Computed values

When a neutral S atom on As's site in (2×2) reconstruction of clean GaAs(111)A (in-plane supercell area 1.66 nm²) is calculated with RPBE//r2SCAN+rVV10 (remark: r2SCAN+rVV10 missed its lab check; includes a rearrangement of the surface; may include the trapping of the dopant's carrier), the segregation energy from the sixth atomic layer to the second atomic layer (a fourfold site), negative if favourable is -0.12 eV.